{"formula": "reaction MoCp(CO)2(NO)* → MoCp(CO)(NO)* + CO* on Mo(110) precovered with 4.6 NH per nm²", "case": "1.75 nm² cell", "xc": "harmonic transition-state theory on rev-vdW-DF2", "remark": "this method missed its lab check on clean surfaces' barriers; an adsorbed state may be short-lived; may be too fast, as any rise to the separated fragments isn't counted", "log10(k_1/s⁻¹), forward step, T = 200 °C": 8.5, "log10(k_1/s⁻¹), forward step, T = 300 °C": 9.3, "log10(k_1/s⁻¹), forward step, T = 400 °C": 9.9}
{"formula": "CH3CH(CH3)OH(ad) → CH3C(CH3)OH(ad) + H(ad) on Cp/Rh(111) (Cp precoverage 1.9 × 10¹⁴ cm⁻²)", "case": "1.57 nm² cell", "xc": "harmonic transition-state theory on RPBE//rev-vdW-DF2", "remark": "may be too fast, as any rise to the separated fragments isn't counted; the reactant is unbound in this method, so this means little", "log10(k_1/s⁻¹), forward step, T = 200 °C": 3.7, "log10(k_1/s⁻¹), forward step, T = 300 °C": 5.3, "log10(k_1/s⁻¹), forward step, T = 400 °C": 6.5}
{"formula": "*CH3NN → *CH2NN + *H over Pt(111)", "xc": "harmonic transition-state theory on r2SCAN+rVV10//rev-vdW-DF2", "remark": "the same calculation in rev-vdW-DF2 missed its lab check on barriers", "log10(k_1/s⁻¹), forward step, T = 200 °C": 2.9, "log10(k_1/s⁻¹), forward step, T = 300 °C": 4.5, "log10(k_1/s⁻¹), forward step, T = 400 °C": 5.7, "log10 of the reverse rate coefficient in s⁻¹ per surface site at 300 °C, for unit coverages of the reacting species": 4.4}
{"formula": "reaction Al(EtCp)(CH3)2* → Al(EtCp)(CH3)* + CH3* on Al-terminated NiAl(100)", "xc": "harmonic transition-state theory on RPBE//rev-vdW-DF2", "remark": "an adsorbate's ring lies on the surface, and has nearly left its metal", "log10(k_1/s⁻¹), forward step, T = 200 °C": 8.1, "log10(k_1/s⁻¹), forward step, T = 300 °C": 9.0, "log10(k_1/s⁻¹), forward step, T = 400 °C": 9.6, "log10 of the reverse rate coefficient in s⁻¹ per surface site at 300 °C, for unit coverages of the reacting species": 4.6}